Simulation summary

crystal; symmetry; case; method; remark; result
InP; -; Pt_{In}, net magnetization 2 μB (q = +1), 3 μB (q = 0); DD-r2SCAN; "the spin is unsure; such barriers missed their lab check, and real ones can be far lower"; "Eb,n (classical, CC diagram, q = +1 before capture) 1.42 eV; electron capture barrier from Marcus theory (initial charge state +1) 2.03 eV; Marcus barrier for hole capture in charge state 0 0.08 eV"
InGaZnO4; P2/m; Ga on Zn's site next to a vacancy of Zn, with its cations ordered, net spin 1 μB at charge 0 and 0 μB at charge -1; HISS; "one charge is never the lowest (negative U); such barriers missed their lab check, and real ones can be far lower"; "Eb,n (classical, CC diagram, q = 0 before capture) 0.32 eV; electron capture barrier from Marcus theory (initial charge state 0) 0.38 eV; Marcus barrier for hole capture in charge state -1 0.00 eV"
bixbyite In2O3; Ia-3; Zn on In's site next to a vacancy of In, on the In site with 6 O neighbours at a mean 2.18 Å and the In site with 6 O neighbours at a mean 2.19 Å, net spin 3 μB at charge +1 and 2 μB at charge 0; HSE06; "the same atoms are lower as another defect; the spin is unsure; the carrier changes its orbital on the way; such barriers missed their lab check, and real ones can be far lower"; "Eb,n (classical, CC diagram, q = +1 before capture) 0.13 eV; electron capture barrier from Marcus theory (initial charge state +1) 0.23 eV"
ferroelectric orthorhombic HfO2; -; C_{O}, O site with Hf coordination number 4 and average bond distance 2.18 Å, supercell moment 0 μB for charge +4, 1 μB for charge +3, metastable atomic arrangement for charge +4; DD-r2SCAN; "it has rearranged away from the named sites; from an extrapolated curve; such barriers missed their lab check, and real ones can be far lower"; Eb,n (classical, CC diagram, q = +4 before capture) 1.56 eV
monoclinic O2Zr; -; C_{O}, O site with 4 Zr ligands, mean bond length 2.21 Å, net spin moment 1 μB when the charge is -1 and 0 μB when it is -2; HISS; "one charge is never the lowest (negative U); such barriers missed their lab check, and real ones can be far lower"; "Eb,n (classical, CC diagram, q = -1 before capture) 0.70 eV; electron capture barrier from Marcus theory (initial charge state -1) 0.67 eV"
4H-CSi; -; C_{i}-O_{i} associate, net spin moment: 0 μB for charge 0, 1 μB for charge -1, metastable defect configuration for charge 0; r2SCAN; such barriers missed their lab check, and real ones can be far lower; "Eb,n (classical, CC diagram, q = 0 before capture) 0.28 eV; electron capture barrier from Marcus theory (initial charge state 0) 0.27 eV; classical thermal barrier for hole capture from the 1D configuration-coordinate model, starting charge state -1 0.77 eV; Marcus barrier for hole capture in charge state -1 0.62 eV"
Si; -; Ga_{Si}-Ga_{Si} associate, net magnetization 0 μB (q = 0), 1 μB (q = -1); HSE06; "from an extrapolated curve; such barriers missed their lab check, and real ones can be far lower"; "Eb,n (classical, CC diagram, q = 0 before capture) 0.04 eV; classical thermal barrier for hole capture from the 1D configuration-coordinate model, starting charge state -1 0.23 eV"
quartz (O2Si); P3221, No. 154; P_{Si}-V_{Si} associate, net spin moment: 1 μB for charge 0, 0 μB for charge -1, metastable defect configuration for charge -1; HSE06; "one vibration describes it poorly; such barriers missed their lab check, and real ones can be far lower"; "classical thermal barrier for hole capture from the 1D configuration-coordinate model, starting charge state -1 1.91 eV; Marcus barrier for hole capture in charge state -1 0.54 eV"
monoclinic Ga2O3; -; Cd_{Ga}, Ga site with 6 O ligands, mean bond length 2.00 Å, net spin moment 2 μB when the charge is +1 and 1 μB when it is 0; DD-r2SCAN; "from an extrapolated curve; such barriers missed their lab check, and real ones can be far lower"; Eb,n (classical, CC diagram, q = +1 before capture) 1.53 eV
cubic Y2O3; Ia-3; Sb on Y's site, on the Y site with 6 O neighbours at a mean 2.28 Å, net spin 0 μB at charge +2 and 1 μB at charge +1; r2SCAN; "one charge is never the lowest (negative U); from an extrapolated curve; such barriers missed their lab check, and real ones can be far lower"; Eb,n (classical, CC diagram, q = +2 before capture) 0.18 eV
OZn; -; Ag_{Zn}-V_{Zn} associate, net magnetization 1 μB (q = 0), 0 μB (q = -1); HSE06; "a lower electronic state was found; the carrier changes its orbital on the way; such barriers missed their lab check, and real ones can be far lower"; "Eb,n (classical, CC diagram, q = 0 before capture) 0.25 eV; electron capture barrier from Marcus theory (initial charge state 0) 0.37 eV; Marcus barrier for hole capture in charge state -1 0.00 eV"
A-La2O3; -; Ni_{La}, net spin moment: 2 μB for charge -1, 1 μB for charge -2, metastable defect configuration for charge -1; HSE06; "it has rearranged away from the named sites; such barriers missed their lab check, and real ones can be far lower"; "Eb,n (classical, CC diagram, q = -1 before capture) 0.14 eV; electron capture barrier from Marcus theory (initial charge state -1) 0.13 eV"
wurtzite AlN; P63mc; Be on Al's site next to interstitial H, net spin 1 μB at charge -1 and 0 μB at charge -2; HISS; "one charge is never the lowest (negative U); the pair isn't bound at some charges; from an extrapolated curve; such barriers missed their lab check, and real ones can be far lower"; classical thermal barrier for hole capture from the 1D configuration-coordinate model, starting charge state -2 1.38 eV
alpha-Al2O3; -; Hf_{Al}-H_{i} associate, net magnetization 1 μB (q = +1), 0 μB (q = 0); HSE06; "one charge is never the lowest (negative U); such barriers missed their lab check, and real ones can be far lower"; "Eb,n (classical, CC diagram, q = +1 before capture) 1.63 eV; electron capture barrier from Marcus theory (initial charge state +1) 1.48 eV; classical thermal barrier for hole capture from the 1D configuration-coordinate model, starting charge state 0 0.38 eV; Marcus barrier for hole capture in charge state 0 0.29 eV"
zinc-blende SiGe; F-43m; interstitial Cu, an ordered alloy, net spin 0 μB at charge +1 and 1 μB at charge 0; HISS; such barriers missed their lab check, and real ones can be far lower; "Eb,n (classical, CC diagram, q = +1 before capture) 0.80 eV; electron capture barrier from Marcus theory (initial charge state +1) 0.42 eV"
Ge; -; Al_{Ge}-N_{Ge} associate, net magnetization 1 μB (q = -1), 0 μB (q = -2); HISS; "one charge is never the lowest (negative U); such barriers missed their lab check, and real ones can be far lower"; "Eb,n (classical, CC diagram, q = -1 before capture) 0.00 eV; electron capture barrier from Marcus theory (initial charge state -1) 0.00 eV; Marcus barrier for hole capture in charge state -2 0.10 eV"